r2SCAN+D3(BJ) predicts that the neutral Ti vacancy in ZrTiTe$_4$ (zirconium titanium telluride) (P2/m, #10) (48-atom host supercell) has a mean outward shift of the defect site's first shell of neighbours of 0.039 Å and a largest shift of a host atom of 0.116 Å.
PBEsol gives Rb$_2$KNaPb$_4$Sb$_4$ (Cm, #8) an energy of formation of -0.25 eV/atom.
r2SCAN predicts that a (11$\bar{2}$0) slab of Sc$_4$PtCu$_2$Al intermetallic (R$\bar{3}$m, #166) (thickness t = 9.2 Å) has a work function of 3.62 eV.
LDA predicts that neutral H in an interstitial position in 2H-stannic sulfide (P$\bar{3}$m1, #164) (27-atom host supercell) has a computed widest gap near the Fermi level of 0.425 eV and a computed gap between filled and empty levels of 0.000 eV. Experimentally, SnS2 (P-3m1) has a band gap of 2.21 eV (single crystal, grown by chemical vapor transport).